First-principles data

Calculations on a Pb-for-Ag substitution in rhombohedral AgNi2AsO6 (R3) (1 in every 4 substituted) with r²SCAN (remark: doubtful) yield a calculated occupied-unoccupied gap of 0.000 eV.

Calculations on neutral antisite Co on the La sublattice in rhombohedral Ba2La2CoTe2O12 (R-3) (periodic cell with 38 atoms) with HISS yield a calculated occupied-unoccupied gap of 0.700 eV, a total spin moment m_s of the cell of 10 μB and a largest local spin magnetic moment μ_spin of 3.154 μB.

Calculations on a neutral P vacancy (next to 1 Al and 3 In) in monoclinic In3Al2P3Sb2 (Cm) (periodic cell with 30 atoms) with PBEsol yield a calculated occupied-unoccupied gap of 0.000 eV.

With PBEsol, we obtain for a W-for-Nb substitution in trigonal Mg3Nb6O11 (P-3m1) (1 in every 12 substituted) a calculated occupied-unoccupied gap of 0.000 eV.

Calculations on tetragonal BaGaAl (P4/nmm) with HSE06 yield a calculated occupied-unoccupied gap of 0.000 eV.

With PBEsol, we obtain for Bi2AsS2 (C2/m) a calculated occupied-unoccupied gap of 0.109 eV.

With r²SCAN, we obtain for monoclinic In4P2AsSb (Cm) a calculated occupied-unoccupied gap of 0.088 eV.

Calculations on an As-for-S substitution (site 1 of 4) in triclinic Mo4S4Se3Te (P1) (1 in every 8 substituted) with GFN1-xTB (tight binding) (remark: doubtful: it relaxed to a cell whose proportions differ from the given one's by over 8%) yield a calculated occupied-unoccupied gap of 0.000 eV.

With rVV10, we obtain for a Mo-for-Cd substitution in orthorhombic Cd2GeAs4 (Pnma) (1 in every 8 substituted) (remark: doubtful: the moment doesn't fit the electron count, so bands are partly filled on this k-mesh) a calculated occupied-unoccupied gap of 0.000 eV.

With HSE06, we obtain for the neutral As self-interstitial in monoclinic B6P5As (Cm) (periodic cell with 24 atoms) a calculated occupied-unoccupied gap of 0.000 eV.

With WC, we obtain for In substituting for Hg (site 1 of 3) in Hg5Zn2Te7 (F222) (1 in 10) a calculated occupied-unoccupied gap of 0.000 eV.

Calculations on a Cd-for-Tl substitution in triclinic Tl2Pb2Se3 (P-1) (1 in every 8 substituted) with PBEsol yield a calculated occupied-unoccupied gap of 0.000 eV.

With r²SCAN+rVV10, we obtain for a Ge-for-O substitution (site 2 of 2) in rhombohedral SrNi4O8 (R-3m) (1 in every 16 substituted) (remark: doubtful: the moment doesn't fit the electron count, so bands are partly filled on this k-mesh) a calculated occupied-unoccupied gap of 0.000 eV.

With HSE06, we obtain for a Pt-for-Zn substitution in hexagonal ZnSe (1 in every 18 substituted) a calculated occupied-unoccupied gap of 1.039 eV, a total spin moment m_s of the cell of 2 μB and a largest local spin magnetic moment μ_spin of 0.951 μB.

With M06-SX, we obtain for a neutral Bi vacancy (site 4 of 4) in monoclinic GeBi4S7 (Cm) (periodic cell with 36 atoms) a calculated occupied-unoccupied gap of 0.999 eV, a total spin moment m_s of the cell of 1 μB and a largest local spin magnetic moment μ_spin of 0.221 μB.

Calculations on a neutral Hg vacancy (site 3 of 3) in rhombohedral Hg3ZnSe2Te2 (R3m) (periodic cell with 32 atoms) with r²SCAN+D3(BJ) yield a calculated occupied-unoccupied gap of 0.000 eV.